chalcopyrite LiInTe2 [I-42d], +2.4% biaxial strain in the (110) plane, other dimensions held by B1WC → computed Eg^dir 2.133 eV [experiment: unstrained LiInTe2 (tetragonal, I-42d): band gap = 1.5 eV (direct)]
LiAgMgSiSe3Te [P1] by HSE06 → computed Eg^dir 2.312 eV